PBE0, of the electrons alone, at long wavelengths gives Br3 F13 Sr2 (P-1) a birefringence of 0.195 and a refractive index (RI) of 1.436.